Within r2SCAN, wurtzite BP (P63mc) is found to have a hole eff. mass (directional harmonic avg.) of 0.343 m₀. Within LDA, NaCl-type SrS is found to have a hole eff. mass (directional harmonic avg.) of 0.481 m₀, a modulus of rigidity (Hill average) of 37.09 GPa, a polycrystalline Young's modulus (Hill) of 91.90 GPa, an elastic constant C11 of 137.8 GPa and an elastic constant C12 of 19.05 GPa. fluorite CdF2 (+1.6% (001) biaxial strain) was studied in LDA (remark: doubtful), where its hole eff. mass (directional harmonic avg.) equals 2.664 m₀. CaCdC2O6 (R-3) (on the lattice of CaMgC2O6) was studied in PBEsol, where its hole eff. mass (directional harmonic avg.) equals 1.671 m₀.